DFT results

According to r²SCAN + SOC, monoclinic sodium chromium vanadium selenide (Na2CrVSe4) [P2/m] has a magnetic anisotropy energy density of 0.13 MJ/m³, a magnetocrystalline energy of 0.068 meV per magnetic atom, a magnetocrystalline anisotropy field μ₀H_A of 0.94 T, a magnetic hardness parameter √(K/(μ₀M_s²)) of 1.16 and an upper limit of the energy product of 24 kJ/m³.
According to r²SCAN, orthorhombic PaCoAu intermetallic [Cmcm] has a main component V_zz of the EFG tensor at Au of -20.4 ×10²¹ V/m² and an EFG asymmetry parameter η at the Au site of 0.02.
According to r²SCAN with HSE06 band edges, substitutional Er (Er_Si) in Si-I (remark: 4f levels left out) has a trap level E_t − E_v (+1/0) of 0.41 eV, a donor ionization energy (+1/0) of 0.73 eV, an acceptor ionization energy (0/−1) of 0.63 eV and a trap depth E_c − E_t (0/−1) of 0.51 eV. Experimentally, Si (Fd-3m) has a defect level below the conduction band of 170 meV, or 0.17 eV (for Er, donor, Er-related defect, thermal activation energy of photocurrent, junction photocurrent spectroscopy).
According to HSE, Co3TeO8 [C2/m] has a theoretical E_g of 2.13 eV.
At the r²SCAN level, tetragonal BaSrCa2Pt intermetallic [P4/mmm] shows a size of the Sr NMR quadrupolar coupling C_Q of 76.2 MHz, a highest Sr NQR frequency of 12.7 MHz and an EFG asymmetry parameter η at the Ca site of 0.04.
According to r²SCAN + SOC, free holes in monoclinic palladium tin selenide (PdSnSe3) [C2/m] (remark: The undoped crystal's own electrons and holes change the coefficient by 10 μV/K or more up to 10¹⁹ per cm³ at 900 K, and the second set's often at heavier doping and lower temperature too. Those values hang on the gap, and on giving electrons and holes the same relaxation time. r2SCAN usually makes a gap too narrow) has a maximum PF/τ at 900 K of 18 ×10¹⁰ W/(m K² s).
According to r²SCAN, Au-197 Mossbauer data on tetragonal Mg2PdAgAu4 intermetallic [P4/mmm] has an Au quadrupole splitting of 0.81 mm/s, a main component V_zz of the EFG tensor at Au of 6.71 ×10²¹ V/m² and an EFG asymmetry parameter η at the Au site of 0.94.
At the r²SCAN level, Ag3Cd4F12 [Im-3] shows a spin-wave exchange stiffness D of 71 meV Å² and an exchange stiffness of 0.09 pJ/m.